Calculated properties

Q: What does MACE-MPA-0 (machine-learned potential) give for O substituting for N (site 2 of 2) in Zr4CN3 (Cmmm) (1 in 12)?
A: The substitutional energy is -1.86 eV.

Q: What does PBEsol give for the point defect F(O) in stishovite (SiO2) (P42/mnm, No. 136) (1-in-16 replacement)?
A: The substitutional energy is 4.55 eV.

Task: estimate the rVV10 result for the point defect Cl(Se) (next to 3 Nb) in NbWSe4 (P-6m2, No. 187) (1-in-16 replacement).
Answer: substitutional energy -1.27 eV

Task: estimate the MACE-MPA-0 (machine-learned potential) result for the point defect Sb(Si) (site 1 of 2) in HfZrSi2O8 (I-4m2, No. 119) (1-in-6 replacement).
Answer: substitutional energy 6.38 eV

Q: What does r2SCAN+D3(BJ) give for the point defect O(N) (next to 3 Hf and 3 Nb) in Hf2Zr2NbN5 (R3m, No. 160) (1-in-20 replacement)?
A: The substitutional energy is -1.36 eV.

Task: estimate the PBEsol result for Ru substituting for Mo in Nb2MoCN2 (P-6m2) (1 in 4) (remark: doubtful: it includes the strain energy of another functional's geometry).
Answer: substitutional energy 2.99 eV

Q: What does PBEsol give for the point defect Pb(Al) in Sc2InAlO6 (R3, No. 146) (1-in-4 replacement)?
A: The substitutional energy is 6.53 eV.

Q: What does LDA give for F substituting for O (site 3 of 5) in In2GeSiO7 (Cm) (1 in 21) (remark: doubtful: it includes the strain energy of another functional's geometry)?
A: The substitutional energy is 0.69 eV.

Task: estimate the PBE result for the point defect S(P) in BaPtP (P213, No. 198) (1-in-8 replacement).
Answer: substitutional energy 0.07 eV

Task: estimate the MACE-MPA-0 (machine-learned potential) result for I substituting for Te (site 1 of 3) in WMoSeTe3 (P3m1) (1 in 12) (remark: doubtful: it includes the strain energy of another functional's geometry).
Answer: substitutional energy 0.73 eV

Task: estimate the LDA result for Ba substituting for K (10-fold site) in K4CdAs2 (R-3m) (1 in 16) (remark: doubtful: it includes the strain energy of another functional's geometry).
Answer: substitutional energy -0.38 eV

Task: estimate the PBE result for the point defect P(Si) in Ge3Si (C2/m, No. 12) ((11-20)-oriented, in-plane biaxial strain of +1%, 1 of 8 sites doped) (remark: doubtful: it includes the strain energy of another functional's geometry).
Answer: substitutional energy 0.34 eV

Task: estimate the LDA result for P substituting for Se (site 1 of 3) in TaMoSe3Te (P3m1) (1 in 12).
Answer: substitutional energy 1.04 eV

Task: estimate the PBEsol result for the point defect As(Se) (site 1 of 2) in Cd3Se2Te (P3m1, No. 156) (1-in-18 replacement).
Answer: substitutional energy 1.75 eV

Q: What does AM05 give for vanadium on the Ti site in rutile TiO2 (P42/mnm, No. 136) (1-in-8 replacement) (remark: doubtful: it includes the strain energy of another functional's geometry)?
A: The substitutional energy is 2.35 eV.

Task: estimate the PBE result for the point defect Bi(Re) in PbRe2O6 (R-3m, No. 166) (1-in-6 replacement) (remark: doubtful).
Answer: substitutional energy 1.30 eV

Task: estimate the SevenNet-l3i5 (machine-learned potential) result for the point defect P(C) (next to 2 Hf and 4 Zr) in HfZr4C2N3 (Cm, No. 8) (1-in-6 replacement).
Answer: substitutional energy 0.50 eV

Task: estimate the PET-OMat-S+D3(BJ) (machine-learned potential) result for Mo substituting for W in 3R-WS2 (R3m) (1 in 16).
Answer: substitutional energy -0.18 eV

Q: What does r2SCAN give for Ga substituting for Si (next to 3 N and 1 O) in BaSi6N8O (Cm) (1 in 12)?
A: The substitutional energy is 4.22 eV.

Task: estimate the r2SCAN result for the point defect Bi(Ge) (next to 1 Ge and 3 Sn) in SnGe3 (R3m, No. 160) (1-in-21 replacement) (remark: doubtful: it includes the strain energy of another functional's geometry).
Answer: substitutional energy 1.13 eV

Task: estimate the PBE result for the point defect Se(P) (site 9 of 10) in Ga10AlInP10As2 (P1, No. 1) (1-in-10 replacement) (remark: doubtful: it includes the strain energy of another functional's geometry).
Answer: substitutional energy 0.52 eV

Q: What does PBEsol give for Cl substituting for S (next to 3 Mg and 1 Zn) in Mg2CdZnS4 (R3m) (1 in 16) (remark: doubtful)?
A: The substitutional energy is 1.13 eV.

Task: estimate the MACE-MPA-0 (machine-learned potential) result for As substituting for Se (site 4 of 10) in Cd8Zn3HgS2Se10 (P1) (1 in 10).
Answer: substitutional energy 1.27 eV

Q: What does PET-OMat-S (machine-learned potential) give for Zn substituting for Ga (next to 3 As and 1 P) in In2Ga4PAs5 (Pmm2) (1 in 8)?
A: The substitutional energy is 0.46 eV.

Task: estimate the PBEsol result for the point defect Au(Pd) in Mg2Pd3O8 (P63mc, No. 186) (1-in-6 replacement).
Answer: substitutional energy 1.79 eV

Q: What does SevenNet-l3i5 (machine-learned potential) give for Fe substituting for Mn in MnPtNi6 (Fm-3m) (1 in 4)?
A: The substitutional energy is -0.11 eV.

Task: estimate the PBEsol result for the point defect Co(Cu) in AlCu (P-6m2, No. 187) (1-in-18 replacement).
Answer: substitutional energy -0.80 eV

Task: estimate the MACE-MPA-0+D3(BJ) (machine-learned potential) result for the point defect Hg(Zn) (site 1 of 5) in Zn5SeTe4 (R3m, No. 160) (1-in-20 replacement).
Answer: substitutional energy 0.76 eV

Task: estimate the PET-OMat-S (machine-learned potential) result for the point defect Pt(Ir) in A15 Ti3Ir (1-in-8 replacement).
Answer: substitutional energy -0.26 eV

Task: estimate the r2SCAN result for Cu substituting for Li (site 1 of 2) in TiNb3Li4 (R-3m) (under -1% of biaxial strain in the (111) plane, 1 in 16).
Answer: substitutional energy -1.13 eV

Task: estimate the PBEsol result for the point defect Al(Si) in Sc4Ir7Si6 (Im-3m, No. 229) (1-in-12 replacement) (remark: doubtful: it includes the strain energy of another functional's geometry).
Answer: substitutional energy 0.74 eV

Task: estimate the PBE result for the point defect As(Se) (site 3 of 4) in HfZr2S2Se4 (P3m1, No. 156) (1-in-16 replacement) (remark: doubtful: it includes the strain energy of another functional's geometry).
Answer: substitutional energy 2.31 eV